DFT results

[DFT-r2SCAN] Al4Ru5Sc (P4/mmm, No. 123): daylight transmittance of a 10 nm film = 52 %, width of the photon-energy range with hyperbolic dispersion = 0.00 eV, ⟨ε2^inter⟩ (800–2500 nm) = 18
[r2SCAN+rVV10] TaSeS (R3m, No. 160): daylight transmittance of a 10 nm film = 57 %, width of the photon-energy range with hyperbolic dispersion = 0.41 eV, ⟨ε2^inter⟩ (800–2500 nm) = 1.7